First-principles data

With GGA-PBE, we obtain for Li$_{2}$MnTa$_{3}$O$_{8}$ (#160) a density of electronic states g(E) within roughly 0.4 eV on either side of the Fermi level of 0.287 states/eV per atom, a spin polarization P close to the Fermi level of 6.34 % and a highest spin moment of any atom of 3.924 μ_B.
With DFT-LDA, we obtain for Y$_{2}$InGaS$_{6}$ (#187) a volume of 22.6 Å^3/atom.